Calculated properties

thortveitite-type Sc₂Ge₂O₇ [No. 12], biaxially strained by +1.5% in the (100) plane / HSE06 (remark: without LO-TO splitting) / highest optical phonon frequency at Γ: 1030 cm⁻¹